Simulation summary

Within DFT-r2SCAN, Ti4RhIr2 [#166] is found to have an energy of formation of -0.81 eV/atom.
Within DFT-r2SCAN, BaSr3Al8 [P3m1] is found to have an energy of formation of -0.24 eV/atom.
Within r2SCAN+rVV10, CsYP2S7 [P21/c] is found to have an energy of formation of -1.09 eV/atom.
Ca2AgIn5 [#63] was studied in DFT-r2SCAN, where its energy of formation equals -0.37 eV/atom.
Within DFT-r2SCAN, CdIr2O6 [#162] is found to have an energy of formation of -0.89 eV/atom.
LaPtP [I41md] was studied in DFT-r2SCAN, where its energy of formation equals -1.55 eV/atom.
Within DFT-r2SCAN, TaRu2Rh [#123] is found to have an energy of formation of -0.35 eV/atom.
Ag6CuF8 [#12] was studied in r2SCAN+U, where its energy of formation equals -1.27 eV/atom.
La6Mg23C [#225] was studied in DFT-r2SCAN, where its energy of formation equals -0.14 eV/atom.
La4ThP5 [#87] was studied in r2SCAN+rVV10, where its energy of formation equals -1.83 eV/atom.
Within DFT-r2SCAN, Zr2Pt9Cu [#123] is found to have an energy of formation of -0.79 eV/atom.
Within DFT-r2SCAN, Nb6C3N [#146] is found to have an energy of formation of -0.75 eV/atom.
Within DFT-r2SCAN, Sc3CBi [#221] is found to have an energy of formation of -0.77 eV/atom.
Within DFT-r2SCAN, Ca2Zn3Al [#69] is found to have an energy of formation of -0.29 eV/atom.
Within r2SCAN+rVV10, Cs5Cr2S6 [#1] is found to have an energy of formation of -1.23 eV/atom.
Within DFT-r2SCAN, Pd4SnTe [#63] is found to have an energy of formation of -0.36 eV/atom.